Simulation summary

TiNb2Mo6 (P-1) was studied in r²SCAN, where its reflectivity at 450 nm equals 60 %, its reflectivity at 550 nm equals 60 %, its reflectivity at 633 nm equals 62 % and its reflectivity at 650 nm equals 63 %.

Within r²SCAN, Ti8Ga4CN3 (P-3m1) is found to have a reflectivity at 450 nm of 50 %, a reflectivity at 550 nm of 56 %, a reflectivity at 633 nm of 51 % and a reflectivity at 650 nm of 51 %.

Within r²SCAN, orthorhombic Pd₂IrSc₃ (#65) is found to have a reflectivity at 450 nm of 28 %, a reflectivity at 550 nm of 45 %, a reflectivity at 633 nm of 53 % and a reflectivity at 650 nm of 55 %.

orthorhombic RhSr (#63) was studied in r²SCAN, where its reflectivity at 450 nm equals 47 %, its reflectivity at 550 nm equals 46 %, its reflectivity at 633 nm equals 46 % and its reflectivity at 650 nm equals 46 %.

orthorhombic PtPdGe₄ (#30) was studied in r²SCAN, where its reflectivity at 450 nm equals 56 %, its reflectivity at 550 nm equals 53 %, its reflectivity at 633 nm equals 55 % and its reflectivity at 650 nm equals 56 %.

Within r²SCAN, orthorhombic AuVNb₆ (#65) is found to have a reflectivity at 450 nm of 56 %, a reflectivity at 550 nm of 63 %, a reflectivity at 633 nm of 66 % and a reflectivity at 650 nm of 67 %.

Within r²SCAN, Mg4RhZn3 (P4/mmm) is found to have a reflectivity at 450 nm of 71 %, a reflectivity at 550 nm of 72 %, a reflectivity at 633 nm of 80 % and a reflectivity at 650 nm of 81 %.

tetragonal Pd₉Nb₂Hf (#139) was studied in r²SCAN, where its reflectivity at 450 nm equals 59 %, its reflectivity at 550 nm equals 54 %, its reflectivity at 633 nm equals 54 % and its reflectivity at 650 nm equals 53 %.